Simulation summary

MgAlAsTe (space group R3m, #160) / r2SCAN+rVV10 / formation energy -0.69 eV/atom
mercury cadmium telluride HgCd7Te8 (space group F-43m, #216) / r2SCAN+rVV10 / formation energy -0.47 eV/atom
TaV5C6 (space group C2/m) / DFT (PBEsol) / formation energy -0.52 eV/atom
BaSrAlTaO6 (space group F-43m, #216) / r2SCAN meta-GGA / formation energy -3.33 eV/atom
yttrium zirconium germanide Y2Zr3Ge4 (space group P21/c, #14) / r2SCAN meta-GGA / formation energy -0.98 eV/atom
BaSrMgWO6 (space group F-43m) / r2SCAN meta-GGA / formation energy -3.02 eV/atom
iron cobalt boride FeCoB (space group Fmmm, #69) / r2SCAN meta-GGA / formation energy -0.21 eV/atom
intermetallic Ca2Pd3Ga (space group R-3m, #166) / r2SCAN meta-GGA / formation energy -0.81 eV/atom
IrPt8Ga7Sn8 (space group F-43m) / r2SCAN meta-GGA / formation energy -0.47 eV/atom
pyrochlore Bi2Sn2O7 / HSE06 hybrid DFT / formation energy -1.42 eV/atom
tin molybdenum oxide Sn2MoO6 (space group P42/mnm, #136) / r2SCAN meta-GGA / formation energy -1.88 eV/atom
V6MoMn (space group P4/mmm) / r2SCAN meta-GGA / formation energy -0.06 eV/atom